Calculated properties

crystal; symmetry; functional; shear modulus [GPa]; Young's modulus [GPa]; Poisson ratio; density [g/cm³]; hydrostatic bulk modulus [GPa]; universal anisotropy index
HfRh6Sn; P4/mmm; DFT (r2SCAN); 107; 278; 0.30; 12.6; 231; 0.67